transition-state theory on r²SCAN+rVV10 run on OH-terminated amorphous SiO2 (4.1 OH nm⁻²), RuO4 adsorbed on a full inhibitor layer of (dimethylamino)trimethylsilane (bound by SiMe3(NMe2) + H* → SiC3H9* + C2H7N; 2.8 per nm²), less one molecule per cell,, lateral cell area: 1.45 nm² (remark: not checked against measurements; one patch of a glass that a learned potential made; the slab has a lower form; with estimated vibrations) finished: Arrhenius activation energy Ea,des for desorption of the intact molecule, T = 250 °C = 0.38 eV, log10 A (s⁻¹), molecular desorption, 250 °C = 15.4, log10(k_des/s⁻¹) for molecular desorption at 150 °C = 10.9, log10(k_des/s⁻¹) for molecular desorption at 250 °C = 11.8, log10(k_des/s⁻¹) for molecular desorption at 350 °C = 12.3
transition-state theory on r²SCAN+rVV10 run on amorphous Al2O3 with 7.2 OH per nm², carrying the product of O-H* + RuO4 → O-RuO3(OH)*, H2 adsorbed, lateral cell area: 1.11 nm² (remark: not checked against measurements; one patch of a glass that a learned potential made; the slab has a lower form) finished: Arrhenius activation energy Ea,des for desorption of the intact molecule, T = 250 °C = 0.01 eV, log10 A (s⁻¹), molecular desorption, 250 °C = 13.0, log10(k_des/s⁻¹) for molecular desorption at 150 °C = 12.8, log10(k_des/s⁻¹) for molecular desorption at 250 °C = 12.9, log10(k_des/s⁻¹) for molecular desorption at 350 °C = 12.9, log10(k_des/s⁻¹) for molecular desorption at 450 °C = 12.9
transition-state theory on r²SCAN+rVV10 run on bare copper(111), methoxo(methyl)bis(methylcyclopentadienyl)hafnium adsorbed on a full inhibitor layer of 3-hexyne (bound by hexyne → C6H9* + ½ H2; 2.7 per nm²), lateral cell area: 1.48 nm² (remark: not checked against measurements; with estimated vibrations) finished: Arrhenius activation energy Ea,des for desorption of the intact molecule, T = 250 °C = 0.61 eV, log10 A (s⁻¹), molecular desorption, 250 °C = 18.8, log10(k_des/s⁻¹) for molecular desorption at 150 °C = 11.5, log10(k_des/s⁻¹) for molecular desorption at 250 °C = 12.9
transition-state theory on rev-vdW-DF2//r²SCAN+rVV10 run on pristine TiN(100), MoOCl4 adsorbed on a full inhibitor layer of acetylacetone (enol) (bound by Hacac → C5H7O2* + ½ H2; 3.4 per nm²), less one molecule per cell,, lateral cell area: 1.78 nm² (remark: not checked against measurements; its electronic state is in doubt; with estimated vibrations) finished: Arrhenius activation energy Ea,des for desorption of the intact molecule, T = 400 °C = 2.38 eV, log10(k_des/s⁻¹) for molecular desorption at 250 °C = -4.0, log10(k_des/s⁻¹) for molecular desorption at 400 °C = 1.1, log10(k_des/s⁻¹) for molecular desorption at 550 °C = 4.3
transition-state theory on rev-vdW-DF2//r²SCAN+rVV10 run on H-terminated Co(0001) with one H atom in every fcc hollow, aniline adsorbed, lateral cell area: 0.84 nm² (remark: not checked against measurements) finished: Arrhenius activation energy Ea,des for desorption of the intact molecule, T = 250 °C = 0.52 eV, log10(k_des/s⁻¹) for molecular desorption at 150 °C = 10.4, log10(k_des/s⁻¹) for molecular desorption at 250 °C = 11.6, log10(k_des/s⁻¹) for molecular desorption at 350 °C = 12.4, log10(k_des/s⁻¹) for molecular desorption at 450 °C = 12.9
transition-state theory on r²SCAN+rVV10 run on bare molybdenum(110), MoO2Cl2 adsorbed on a full inhibitor layer of trimethoxy(propyl)silane (bound by Si(nPr)(OMe)3 → SiC5H13O2* + CH2O* + ½ H2; 2.0 per nm²), lateral cell area: 1.54 nm² (remark: not checked against measurements; it binds more strongly between the inhibitors; the adsorbed precursor is ionized, so this holds only at about one per cell; with estimated vibrations) finished: Arrhenius activation energy Ea,des for desorption of the intact molecule, T = 400 °C = 0.96 eV, log10 A (s⁻¹), molecular desorption, 400 °C = 16.4, log10(k_des/s⁻¹) for molecular desorption at 250 °C = 7.2, log10(k_des/s⁻¹) for molecular desorption at 400 °C = 9.3, log10(k_des/s⁻¹) for molecular desorption at 550 °C = 10.5
transition-state theory on ωB97M-V//r²SCAN+rVV10 run on OH-terminated amorphous HfO2 (6.7 OH nm⁻²), tetrakis(dimethylamido)hafnium adsorbed on a full inhibitor layer of 3-hexyne (bound by hexyne + H* → C6H11*; 2.5 per nm²), less one molecule per cell,, lateral cell area: 1.19 nm² (remark: not checked against measurements; one patch of a glass that a learned potential made; with estimated vibrations) finished: Arrhenius activation energy Ea,des for desorption of the intact molecule, T = 250 °C = 1.07 eV, log10(k_des/s⁻¹) for molecular desorption at 150 °C = 6.3, log10(k_des/s⁻¹) for molecular desorption at 250 °C = 8.8, log10(k_des/s⁻¹) for molecular desorption at 350 °C = 10.4
transition-state theory on optB88-vdW//r²SCAN+rVV10 run on bare tungsten(110), Mo(CO)6 adsorbed on a full inhibitor layer of trichloro(propyl)silane (bound by Si(nPr)Cl3 → SiC3H7* + 3 Cl*; 1.3 per nm²), lateral cell area: 1.48 nm² (remark: not checked against measurements; the adsorbed molecule has taken so much charge that it has all but reacted; the inhibitors move aside, over an unknown barrier; with estimated vibrations) finished: Arrhenius activation energy Ea,des for desorption of the intact molecule, T = 250 °C = 2.69 eV, log10(k_des/s⁻¹) for molecular desorption at 150 °C = -12.5, log10(k_des/s⁻¹) for molecular desorption at 250 °C = -6.4, log10(k_des/s⁻¹) for molecular desorption at 350 °C = -2.2
transition-state theory on r²SCAN+rVV10 run on OH-terminated amorphous TiO2 (4.1 OH nm⁻²), (cyclopentadienyl)tris(dimethylamido)hafnium adsorbed, lateral cell area: 1.46 nm² (remark: not checked against measurements; one patch of a glass that a learned potential made; the adsorbed molecule has a nearly broken bond) finished: Arrhenius activation energy Ea,des for desorption of the intact molecule, T = 250 °C = 1.71 eV, log10 A (s⁻¹), molecular desorption, 250 °C = 22.1, log10(k_des/s⁻¹) for molecular desorption at 150 °C = 1.7, log10(k_des/s⁻¹) for molecular desorption at 250 °C = 5.6, log10(k_des/s⁻¹) for molecular desorption at 350 °C = 8.2, log10(k_des/s⁻¹) for molecular desorption at 450 °C = 10.1
transition-state theory on optB88-vdW//r²SCAN+rVV10 run on bare NiSi(010), in the setting Pnma, whose b is the shortest axis, tricarbonyl(trimethylenemethane)ruthenium adsorbed on a full inhibitor layer of aniline (bound by aniline → C6H6N* + H*; 2.7 per nm²), less one molecule per cell,, 1.13 nm² cell (remark: not checked against measurements; the slab has a lower form; with estimated vibrations) finished: Arrhenius activation energy Ea,des for desorption of the intact molecule, T = 250 °C = 0.90 eV, log10(k_des/s⁻¹) for molecular desorption at 150 °C = 6.8, log10(k_des/s⁻¹) for molecular desorption at 250 °C = 8.9, log10(k_des/s⁻¹) for molecular desorption at 350 °C = 10.2
transition-state theory on rev-vdW-DF2//r²SCAN+rVV10 run on amorphous Si3N4 with 4.3 NH2 and 4.3 NH per nm², dicarbonyl(cyclopentadienyl)(ethyl)ruthenium adsorbed on a full inhibitor layer of acetic acid (bound by AcOH + NH2* → C2H3O2* + NH3; 4.3 per nm²), 1.16 nm² cell (remark: not checked against measurements; one patch of a glass that a learned potential made; the slab has a lower form; with estimated vibrations) finished: Arrhenius activation energy Ea,des for desorption of the intact molecule, T = 250 °C = 0.61 eV, log10(k_des/s⁻¹) for molecular desorption at 150 °C = 10.6, log10(k_des/s⁻¹) for molecular desorption at 250 °C = 12.0, log10(k_des/s⁻¹) for molecular desorption at 350 °C = 13.0
transition-state theory on optB88-vdW//r²SCAN+rVV10 run on amorphous MoO3 with 4.1 OH per nm² (a model of molybdenum's native oxide), tetrakis(ethylmethylamido)hafnium adsorbed, 1.46 nm² cell (remark: not checked against measurements; an electron probably moves on adsorption; one patch of a glass that a learned potential made) finished: Arrhenius activation energy Ea,des for desorption of the intact molecule, T = 250 °C = 2.22 eV, log10(k_des/s⁻¹) for molecular desorption at 150 °C = -7.7, log10(k_des/s⁻¹) for molecular desorption at 250 °C = -2.6, log10(k_des/s⁻¹) for molecular desorption at 350 °C = 0.9, log10(k_des/s⁻¹) for molecular desorption at 450 °C = 3.3